## triclinic CoCsO8Se2 [P-1]
r2SCAN+U results
atomic volume: 16.4 A^3/atom

## LiOsF6 [R-3]
r2SCAN results
dE_g/dP: -15.9 meV/GPa
calculated change in band gap per unit volumetric strain: 0.26 eV
calculated direct-gap volume deformation potential aV: 0.19 eV
slope of ln(magnetic moment) vs. ln(volume): 0.01
K: 16.4 GPa

## tetragonal CCoFe2Mg [P4/mmm]
r2SCAN results
electric field gradient Vzz at Mg: -0.33 ×10²¹ V/m²
ηQ(Mg): 0.39
modulus of the magnesium nuclear quadrupole coupling e²Qq/h: 1.58 MHz
highest ν_NQR(Mg): 0.461 MHz
electric field gradient Vzz at Fe: -9.46 ×10²¹ V/m²
ηQ(Fe): 0.10

## Ni3Ga [P63/mmc]
r2SCAN results
C11: 321 GPa
C12: 154 GPa
C13: 122 GPa
C33: 371 GPa
C44: 67.9 GPa

## monoclinic Ag3Ba2Zn2 [C2/m]
r2SCAN results
modulus of the zinc nuclear quadrupole coupling e²Qq/h: 12.8 MHz
highest ν_NQR(Zn): 3.75 MHz

## Cs2(N3)I [P4/mbm]
r2SCAN shifted to the HSE06 gap+SOC results
n∞: 1.78
high-frequency relative permittivity: 3.18
real part of the complex refractive index at 589 nm: 1.82
zero-frequency electronic birefringence Δn(0): 0.162
Δn at 589 nm: 0.180
Abbe coefficient: 30

## hexagonal GaRuTa [P-62m]
r2SCAN results
calculated band gap with SOC: 0.00 eV

## monoclinic CCsO3 [P21/c]
HSE06 results
calculated bandgap energy: 6.49 eV